Calculated properties

compound & symmetry & case & functional & result \\
\hline
Sr2La2O5 & Cmce & - & r2SCAN & formation energy -3.31 eV per atom \\
zinc zirconium oxide Zn3Zr2O7 & Cmc21, orthorhombic & - & HSE06 & calculated band gap 4.56 eV \\
Li-Pd-In compound LiPd3In4 & Im-3m, cubic & - & isotropic Eliashberg theory in r²SCAN & superconducting temperature by isotropic Eliashberg theory in r2SCAN 0.8 K \\
Y2O2(O2) & C2/m & - & HSE06 & calculated least direct gap 5.91 eV; calculated band gap with spin-orbit coupling 5.74 eV \\
vanadium molybdenum oxide V3MoO6 & R32, rhombohedral & - & r²SCAN+rVV10 & largest atomic moment 1.42 μB; magnetisation 0.00 T \\
CdCu2GeSe3S & Cm, monoclinic & temperature: 300, mass of: Cd, mass: 65.4 & Boltzmann equation in r²SCAN, with Cd's mass set to 65.4 & share of the lattice thermal conductivity that is tunnelling between modes at 300 K by the Boltzmann equation in r2SCAN, with one element's mass changed 2.79 %; share of the heat-carrying phonons' scattering that is by four-phonon collisions at 300 K by the Boltzmann equation in r2SCAN, with one element's mass changed 14.3 %; free path beyond which half of the heat is carried at 300 K by the Boltzmann equation in r2SCAN, with one element's mass changed 150.6 nm; lattice thermal conductivity along a at 300 K by the Boltzmann equation in r2SCAN, with one element's mass changed 4.34 W/(m K); lattice thermal conductivity along b at 300 K by the Boltzmann equation in r2SCAN, with one element's mass changed 4.05 W/(m K); lattice thermal conductivity along c at 300 K by the Boltzmann equation in r2SCAN, with one element's mass changed 4.00 W/(m K) \\
ruthenium aluminum silicide Ru3AlSi2 & P4/mmm, tetragonal & - & r2SCAN & density 8.49 g/cm³; energy above competing phases 2 meV/atom; cohesive energy 6.04 eV/atom; states at Fermi level 0.23 per eV per atom \\
LaHfSbO6 & P312 & - & r²SCANh & formation energy -2.97 eV per atom \\